DFT results

Q: What does TASK on r²SCAN+rVV10 geometries give for Ta-substituted 2H-MoSe$_2$ (P63/mmc, 12.5% of the Mo sublattice, 2.0×10²¹ dopants/cm³) (ordered uncharged dopants in a bulk layered crystal, r2SCAN+rVV10-optimized lattice of the undoped material, spin-orbit effects ignored) (remark: not checked against measurements)?
A: The dopant-induced shift ΔE of the lowest-lying sublevel of the minority-spin valence-band edge is -0.686 eV, the spectral weight of the lowest VBM-derived level (minority spin) is 8 %, the minority-spin VB edge shift (doped − undoped), second-lowest split level is 0.225 eV and the minority-spin spectral weight of the second-lowest level of the split valence band edge is 89 %.

Q: What does r2SCAN give for F-43m SiGe with [Tl_Si] = 1.5×10²¹ cm⁻³ (6.25% of Si sites) (periodically doped ordered alloy, neutral impurities, r2SCAN cell parameters from before doping, excluding SOC) (remark: not checked against measurements)?
A: The doping-induced shift of the lowest sublevel of the split valence band edge is -0.893 eV, the spectral weight of the lowest sublevel of the split valence band edge is 15 %, the dopant-induced energy shift of the second-lowest-lying state split from the valence-band edge is 0.320 eV and the spectral weight in the next-to-lowest level arising from valence band edge splitting is 81 %.

Q: What does TASK on r²SCAN geometries give for Nb-substituted ZnO (P63mc, Zn-site dopant fraction 6.25%, dopant concentration 2.6×10²¹ cm⁻³) (non-SOC calculation, ordered array of neutral impurities, host at its undoped r2SCAN lattice constants) (remark: not checked against measurements)?
A: The shift of the lowest majority-spin VBM-derived level upon doping is -0.567 eV, the spectral weight, lowest split VBM level (majority spin) is 7 %, the doping-induced shift of the second-lowest level of the split valence band edge (majority spin) is -0.003 eV and the spectral weight of the second-lowest VBM-derived level (majority spin) is 72 %.

Q: What does HSE06 on r²SCAN geometries give for the Ia-3 phase of In$_2$O$_3$ in which lutetium substitutes for 6.25% of the indium atoms (1.9×10²¹ dopants per cm³) (uncharged dopants in a regular array, each next to 6 oxygen atoms, r2SCAN lattice as before doping, point symmetry 2 at the dopant, SOC ignored) (remark: not checked against measurements; another form is close in energy, and other methods may prefer it)?
A: The doping-induced shift of the lowest sublevel of the split valence band edge is -0.096 eV, the spectral weight of the lowest sublevel of the split valence band edge is 10 %, the dopant-induced energy shift of the second-lowest-lying state split from the valence-band edge is -0.008 eV and the spectral weight in the next-to-lowest level arising from valence band edge splitting is 82 %.

Task: estimate the TASK on r²SCAN geometries result for heavily boron-doped 3C-SiC (F-43m) with 1.56% carbon-site substitution (7.6×10²⁰ cm⁻³) (non-SOC calculation, ordered array of neutral impurities, host at its undoped r2SCAN lattice constants) (remark: not checked against measurements; its carriers are neither clearly free nor bound; the valence band edge is ill-defined).
Answer: dopant-induced shift ΔE of the lowest-lying sublevel of the minority-spin valence-band edge -0.187 eV, spectral weight of the lowest VBM-derived level (minority spin) 51 %, minority-spin VB edge shift (doped − undoped), second-lowest split level 0.357 eV and minority-spin spectral weight of the second-lowest level of the split valence band edge 48 %

Task: estimate the TASK on r²SCAN geometries result for Al-doped 4H-SiC (P6₃mc, 1.56% of C sites substituted, 7.6×10²⁰ cm⁻³) (dopants: neutral and periodic, site: hexagonal, neighbors: 4 Si, lattice: undoped r2SCAN, site symmetry: 3m, SOC: off) (remark: not checked against measurements; another form is close in energy, and other methods may prefer it).
Answer: shift of the lowest majority-spin VBM-derived level upon doping -0.130 eV, spectral weight, lowest split VBM level (majority spin) 82 %, doping-induced shift of the second-lowest level of the split valence band edge (majority spin) 1.174 eV and spectral weight of the second-lowest VBM-derived level (majority spin) 14 %

Task: estimate the HSE06 on r²SCAN geometries result for W-substituted InGaZnO$_4$ (R3m, 25% of the Zn sublattice, 3.1×10²¹ cm⁻³) (periodically doped crystal, Ga and Zn segregated by layer, neutral dopants in a C$_s$ configuration, cell held at the pristine r2SCAN size and shape, no spin-orbit interaction) (remark: not checked against measurements; another form is close in energy, and other methods may prefer it; the valence band edge is ill-defined).
Answer: shift of the lowest majority-spin VBM-derived level upon doping -1.104 eV, spectral weight, lowest split VBM level (majority spin) 9 %, doping-induced shift of the second-lowest level of the split valence band edge (majority spin) -0.979 eV, spectral weight of the second-lowest VBM-derived level (majority spin) 13 %, shift on doping of the third-lowest level into which the valence band edge splits (majority spin) -0.804 eV and spectral weight of the third-lowest level into which the valence band edge splits (majority spin) 8 %

Q: What does LAK on r²SCAN geometries give for P63mc 4H-SiC with 6.25% Te occupancy of the Si sublattice (3.0×10²¹ cm⁻³) (periodic supercell, dopant charge state q = 0, k site next to 4 C, undoped r2SCAN cell parameters, site point group C$_s$, SOC not included) (remark: not checked against measurements; its carriers are neither clearly free nor bound)?
A: The doping-induced shift of the lowest sublevel of the split valence band edge is -0.195 eV, the spectral weight of the lowest sublevel of the split valence band edge is 14 %, the dopant-induced energy shift of the second-lowest-lying state split from the valence-band edge is -0.117 eV and the spectral weight in the next-to-lowest level arising from valence band edge splitting is 78 %.

Task: estimate the LAK on r²SCAN geometries result for P63mc 4H-SiC with 2.78% Sn occupancy of the C sublattice (1.3×10²¹ cm⁻³) (dopants: neutral and periodic, site: hexagonal, neighbors: 4 Si, lattice: undoped r2SCAN, site symmetry: 3m, SOC: off) (remark: not checked against measurements; another form is close in energy, and other methods may prefer it; the valence band edge is ill-defined).
Answer: doping-induced shift of the lowest sublevel of the split valence band edge -0.213 eV, spectral weight of the lowest sublevel of the split valence band edge 76 %, dopant-induced energy shift of the second-lowest-lying state split from the valence-band edge 1.423 eV and spectral weight in the next-to-lowest level arising from valence band edge splitting 17 %

Q: What does HSE06 on r²SCAN+rVV10 geometries give for 2H-MoSe2 (P63/mmc) with Nb on 12.5% of the Mo sites (2.0×10²¹ cm⁻³) (bulk layered crystal, periodic array of neutral dopants, at the undoped r2SCAN+rVV10 lattice, no spin-orbit coupling) (remark: not checked against measurements)?
A: The dopant-induced shift ΔE of the lowest-lying sublevel of the minority-spin valence-band edge is -0.759 eV, the spectral weight of the lowest VBM-derived level (minority spin) is 8 %, the minority-spin VB edge shift (doped − undoped), second-lowest split level is 0.337 eV and the minority-spin spectral weight of the second-lowest level of the split valence band edge is 90 %.

Task: estimate the r2SCAN result for SiGe:In (F-43m, N_In = 8.7×10²⁰ cm⁻³, 3.7% of Si sites) (periodically doped ordered alloy, neutral impurities, r2SCAN cell parameters from before doping, excluding SOC) (remark: not checked against measurements).
Answer: doping-induced shift of the lowest sublevel of the split valence band edge -0.567 eV, spectral weight of the lowest sublevel of the split valence band edge 18 %, dopant-induced energy shift of the second-lowest-lying state split from the valence-band edge 0.244 eV and spectral weight in the next-to-lowest level arising from valence band edge splitting 80 %

Task: estimate the r2SCAN result for Ge-doped 4H-SiC (P6₃mc, 0.781% of C sites substituted, 3.8×10²⁰ cm⁻³) (uncharged dopants in a regular array, each on a quasi-cubic site next to 4 silicon atoms, r2SCAN lattice as before doping, 3m symmetry at the dopant, SOC ignored) (remark: not checked against measurements; another form is close in energy, and other methods may prefer it; the valence band edge is ill-defined).
Answer: doping-induced shift of the lowest sublevel of the split valence band edge -0.069 eV, spectral weight of the lowest sublevel of the split valence band edge 75 %, dopant-induced energy shift of the second-lowest-lying state split from the valence-band edge 0.417 eV and spectral weight in the next-to-lowest level arising from valence band edge splitting 20 %